DFT results

BaPbSn2O6 (barium lead tin oxide) in P4/mmm was studied in HSE06@PBE, where its calculated band-gap energy equals 2.94 eV.
A sheet of HfTi2Se6 (hafnium titanium selenide) (uniaxial strain of +1.2% in the sheet plane, transverse to the shortest primitive vector) was studied in GGA-PBE, where its calculated band-gap energy equals 0.00 eV.
Pb2HfTiO6 (lead hafnium titanium oxide) in P4mm was studied in HSE06, where its calculated band-gap energy equals 3.72 eV.
wurtzite mercury telluride in P6_3mc (+1.2% (11-20) biaxial strain) was studied in GGA-PBE, where its calculated band-gap energy equals 0.00 eV. As measured, unstrained HgTe (phase not stated) has a band gap of 0.0 eV (zero-gap material).
Within GW (G0W0@PBE), C3Si in P-4m2 is found to have a calculated band-gap energy of 2.31 eV.
Within GGA-PBEsol, scandium tantalate (ScTaO4) in P-4m2 (lattice fixed to that of YTaO4) is found to have a calculated band-gap energy of 2.54 eV.
cubic tungsten trioxide (+2.4% axial strain in the [111] direction) was studied in GW (G0W0@PBEsol), where its calculated band-gap energy equals 1.10 eV. In the lab, unstrained WO3 (phase not stated) shows a band gap of 2.8 eV (orthorhombic).
Within GGA-PBE, Cs2AuAsF6 in Fm-3m is found to have a calculated band-gap energy of 0.85 eV.
Within r²SCAN, body-centered cubic tin is found to have a calculated band-gap energy of 0.00 eV. In the lab, Sn (α) shows a band gap of 0.0 eV (300 K, direct).
Nb2WVO8 (niobium tungsten vanadium oxide) in Cmm2 was studied in LAK, where its calculated band-gap energy equals 0.00 eV.
Tl2As2HfS6 in P-3 was studied in optB88-vdW, where its calculated band-gap energy equals 1.54 eV.
1T-tin diselenide in P-3m1 was studied in GW (G0W0@LDA), where its calculated band-gap energy equals 0.68 eV. In experiments on SnSe2 (P-3m1), the band gap is 0.97 eV (trigonal, indirect).